Computed values

Ca8As5Se (No. 82) was studied in r2SCAN+rVV10, where its average Ca Bader charge equals 1.40 e, its average As Bader charge equals -1.93 e and its average Se Bader charge equals -1.54 e. Within r²SCAN, Y3Ni2Ga2 intermetallic (No. 57) is found to have an average Y Bader charge of 1.50 e, an average Ni Bader charge of -1.12 e and an average Ga Bader charge of -1.13 e. Within r²SCAN, InGaF4 (Cmcm) is found to have an average In Bader charge of 0.95 e, an average Ga Bader charge of 2.22 e and an average F Bader charge of -0.79 e. C6H12N4OS (No. 2) was studied in r2SCAN+rVV10, where its average C Bader charge equals 0.40 e, its average H Bader charge equals 0.17 e, its average O Bader charge equals -0.78 e, its average N Bader charge equals -0.89 e and its average S Bader charge equals -0.09 e. Within r²SCAN, YbAs2O6 (P-31m) is found to have an average Yb Bader charge of 1.87 e, an average As Bader charge of 2.77 e and an average O Bader charge of -1.24 e. La3TiO6 (Cmc21) was studied in r2SCAN+U, where its average La Bader charge equals 2.12 e, its average Ti Bader charge equals 1.92 e and its average O Bader charge equals -1.38 e. SmPd2Ge (Pnma) was studied in r²SCAN, where its average Sm Bader charge equals 1.62 e, its average Pd Bader charge equals -0.72 e and its average Ge Bader charge equals -0.17 e. Sr2YMnS5 (Cmc21) was studied in r²SCAN, where its average Sr Bader charge equals 1.56 e, its average Y Bader charge equals 2.01 e, its average Mn Bader charge equals 1.21 e and its average S Bader charge equals -1.27 e. Within r²SCAN, Mg3NiAg2In3 intermetallic (No. 189) is found to have an average Mg Bader charge of 1.55 e, an average Ni Bader charge of -0.85 e, an average Ag Bader charge of -1.37 e and an average In Bader charge of -0.36 e. NbV2Fe3 (P4/mmm) was studied in r²SCAN, where its average Nb Bader charge equals 0.69 e, its average V Bader charge equals 0.81 e and its average Fe Bader charge equals -0.77 e. Within r²SCAN, MnNb4C2S4 (No. 10) is found to have an average Mn Bader charge of 1.27 e, an average Nb Bader charge of 1.71 e, an average C Bader charge of -1.90 e and an average S Bader charge of -1.08 e. Ba2Y3S6 (barium yttrium sulfide) (No. 12) was studied in r2SCAN+rVV10, where its average Ba Bader charge equals 1.40 e, its average Y Bader charge equals 1.97 e and its average S Bader charge equals -1.45 e.